Simulation summary

crystal & symmetry & case & functional & remark & result \\
\hline
rhombohedral ordered Cd₀.₅Zn₀.₅Se & R3m & substitutional Al on the Zn site & HSE06 & - & (0/1+) defect level above the top of the valence band 1.71 eV; (0/1+) defect level below the bottom of the conduction band 0.02 eV \\
rutile SnO2 & P42/mnm & Nb on Sn's site next to Zn on Sn's site & r²SCAN & - & (1-/0) defect level above the top of the valence band 0.15 eV \\
marrite (AgPbAsS₃) & - & substitutional Ge on the As site & HSE06 & - & (1-/1+) defect level above the top of the valence band 0.67 eV; (1-/1+) defect level below the bottom of the conduction band 1.41 eV \\
monoclinic ordered Mg₀.₁₂₅Zn₀.₈₇₅O & Cm & Mg-on-Zn antisite, 2a site at (0.58, 0, 0.67) & DD-RSH-CAM & - & (0/2+) defect level above the top of the valence band 0.23 eV; (0/2+) defect level below the bottom of the conduction band 4.14 eV \\
4H-SiC & - & F-vacancy pair (F_{C}–V_{C}) & HSE06 & at or just beyond a band edge in HSE06 & (3+/4+) defect level above the top of the valence band -0.02 eV; (3+/4+) defect level below the bottom of the conduction band 3.16 eV \\
bixbyite In₂O₃ & Ia3̄ & F-F pair (F_{O}–Fᵢ) & PBE0 & - & (0/1+) defect level above the top of the valence band 0.69 eV \\
CaCuSb & P63/mmc & O on Sb's site & r2SCAN with HSE06 band edges & - & (1-/0) defect level above the top of the valence band 0.01 eV; (1-/0) defect level below the bottom of the conduction band 0.29 eV; (2-/1-) defect level above the top of the valence band 0.02 eV; (2-/1-) defect level below the bottom of the conduction band 0.27 eV; (3-/2-) defect level above the top of the valence band 0.05 eV; (3-/2-) defect level below the bottom of the conduction band 0.24 eV \\
Ba2LaSbO6 & R-3 & Sb on La's site & HSE06 & - & (0/2+) defect level above the top of the valence band 2.91 eV; (0/2+) defect level below the bottom of the conduction band 2.94 eV; (2-/0) defect level above the top of the valence band 4.24 eV; (2-/0) defect level below the bottom of the conduction band 1.61 eV; (4-/2-) defect level above the top of the valence band 4.32 eV; (4-/2-) defect level below the bottom of the conduction band 1.54 eV \\
monoclinic Ba₂GeP₂ & P2₁/c & substitutional Se on the P site, 4e site (0.24, 0.6, 0.66) & HSE06 & - & (0/1+) defect level above the top of the valence band 0.80 eV; (0/1+) defect level below the bottom of the conduction band 0.14 eV; (1-/0) defect level above the top of the valence band 0.85 eV; (1-/0) defect level below the bottom of the conduction band 0.09 eV \\
tetragonal MgHgSn₂P₄ & I4̄ & substitutional La on the Hg site & r2SCAN+rVV10 with HSE06 band edges & - & (0/1+) defect level above the top of the valence band 1.34 eV; (0/1+) defect level below the bottom of the conduction band 0.01 eV \\
orthorhombic Sr₂ScGaO₅ & Ima2 & substitutional Mg on the Sc site & r2SCAN with HSE06 band edges & further charges may be stable & (1-/0) defect level above the top of the valence band 0.99 eV; (1-/0) defect level below the bottom of the conduction band 3.51 eV \\
TmAcWO6 & P312 & Zr on Tm's site & r2SCAN with HSE06 band edges & further charges may be stable; 4f levels left out & (0/1+) defect level above the top of the valence band 3.61 eV; (0/1+) defect level below the bottom of the conduction band 1.07 eV \\